DFT results

At the r2SCAN level, LaRh$_{2}$B$_{2}$ (space group Fddd) shows a mean imaginary part of the interband dielectric function from 800 to 2500 nm of 20.

According to r2SCAN, ZrPt$_{2}$Cu (space group Pmmn) has a mean imaginary part of the interband dielectric function from 800 to 2500 nm of 23.

According to r2SCAN+rVV10, HfSbTe (space group Immm) has a mean imaginary part of the interband dielectric function from 800 to 2500 nm of 21.

According to r2SCAN, SrRh$_{4}$Sn$_{6}$ (space group I$\bar{4}$2m) has a mean imaginary part of the interband dielectric function from 800 to 2500 nm of 15.

At the r2SCAN level, Pd$_{6}$GaSn (space group P4/mmm) shows a mean imaginary part of the interband dielectric function from 800 to 2500 nm of 30.

At the r2SCAN level, YbCo$_{2}$Al$_{8}$ (space group Pbam) shows a mean imaginary part of the interband dielectric function from 800 to 2500 nm of 35.

According to r2SCAN, SrRh$_{6}$GeSb$_{3}$ (space group P$\bar{6}$m2) has a mean imaginary part of the interband dielectric function from 800 to 2500 nm of 25.

According to r2SCAN, CaPd2AsP (space group I4mm) has a mean imaginary part of the interband dielectric function from 800 to 2500 nm of 14.

According to r2SCAN, Sc3AlGe2 (space group Immm) has a mean imaginary part of the interband dielectric function from 800 to 2500 nm of 21.

At the r2SCAN level, Ta2VSi6 (space group C222) shows a mean imaginary part of the interband dielectric function from 800 to 2500 nm of 17.

According to r2SCAN, Ti$_{2}$NbGa (space group P4/mmm) has a mean imaginary part of the interband dielectric function from 800 to 2500 nm of 40.

At the r2SCAN level, ThSiSe (space group I4/mmm) shows a mean imaginary part of the interband dielectric function from 800 to 2500 nm of 4.9.

According to r2SCAN, CeYBiO$_{2}$ (space group I4mm) has a mean imaginary part of the interband dielectric function from 800 to 2500 nm of 9.5.

According to r2SCAN, La2Pt6CuB (space group #166) has a mean imaginary part of the interband dielectric function from 800 to 2500 nm of 31.

According to r2SCAN, Ti$_{4}$Ir$_{5}$Ga (space group P4/mmm) has a mean imaginary part of the interband dielectric function from 800 to 2500 nm of 19.

At the r2SCAN+rVV10 level, Ta2Te3 (space group C2/m) shows a mean imaginary part of the interband dielectric function from 800 to 2500 nm of 12.

According to r2SCAN+rVV10, Ca$_{3}$Pt$_{2}$Bi$_{3}$ (space group Cmcm) has a mean imaginary part of the interband dielectric function from 800 to 2500 nm of 19.

At the r2SCAN level, La$_{3}$AuC (space group P2$_{1}$/m) shows a mean imaginary part of the interband dielectric function from 800 to 2500 nm of 31.

At the r2SCAN level, TiPdGe (space group P$\bar{6}$2m) shows a mean imaginary part of the interband dielectric function from 800 to 2500 nm of 38.

According to r2SCAN, Rh5IrB4 (space group C2/m) has a mean imaginary part of the interband dielectric function from 800 to 2500 nm of 34.

At the r2SCAN level, Ta$_{4}$AlC$_{3}$ MAX phase shows a mean imaginary part of the interband dielectric function from 800 to 2500 nm of 21.

At the r2SCAN level, Ca$_{2}$Zn$_{4}$SnGe$_{3}$ (space group P$\bar{4}$m2) shows a mean imaginary part of the interband dielectric function from 800 to 2500 nm of 18.

At the r2SCAN+rVV10 level, Y$_{6}$As$_{2}$Te$_{3}$S (space group C2/m) shows a mean imaginary part of the interband dielectric function from 800 to 2500 nm of 13.

According to r2SCAN+rVV10, La$_{2}$AsSe (space group R$\bar{3}$m) has a mean imaginary part of the interband dielectric function from 800 to 2500 nm of 0.47.